First-principles data

compound & symmetry & case & theory & remark & defect formation energy [eV] \\
\hline
AgVF6 & P4_2/mcm, No. 132 & neutral vanadium-on-silver antisite defect, 32-atom supercell, referenced to the pure elements & r²SCAN & - & -4.7 \\
La5YAs6 & C2/m, No. 12 & neutral V_As center (site 1 of 2), 36-atom supercell, referenced to the pure elements & PET-MAD-S 1.6 (machine-learned potential) & - & 3.3 \\
Sr3GeO5 & P-43m, No. 215 & neutral V_Sr center, 36-atom supercell, referenced to the pure elements & MACE-MPA-0+D3(BJ) (machine-learned potential) & - & 6.4 \\
Sc2Bi3SbTe9 & P1 & neutral Sb-on-Bi antisite (site 3 of 3), 30-atom cell, from the pure elements & rVV10 & - & 0.2 \\
In2PAs & P3m1, No. 156 & neutral V_P center (site 3 of 4), 48-atom supercell, referenced to the pure elements & PET-OMat-S (machine-learned potential) & - & 2.1 \\
Pd3AgCu2 & P4/mmm, No. 123 & neutral Cu_Pd center (8-fold site), 24-atom supercell, referenced to the pure elements & OFR2 & doubtful: it includes the strain energy of another functional's geometry & 0.0 \\
MgZr2Al & P4/mmm, No. 123 & neutral Ar_i center, 36-atom supercell, referenced to the pure elements & HSE06 & doubtful: it includes the strain energy of another functional's geometry & 5.7 \\
La5GeSi2 & Fmmm, No. 69 & neutral V_Si center, 32-atom supercell, referenced to the pure elements & r²SCAN & - & 2.7 \\
Pd6NiCu & C2/m, No. 12 & neutral Pd_Cu center, 32-atom supercell, referenced to the pure elements & r²SCAN & - & 0.2 \\
Cd3Hg2Se2Te3 & Cm, No. 8 & neutral V_Te center (next to 4 Cd), 30-atom supercell, referenced to the pure elements & r²SCAN & - & 2.8 \\
NaLiPo & P4/nmm, No. 129 & neutral Na_Li center, 24-atom supercell, referenced to the pure elements & WC & - & 0.5 \\
SrRu2BGe2 & P4/mmm & neutral B vacancy, 24-atom cell, from the pure elements & r²SCAN & - & -0.9 \\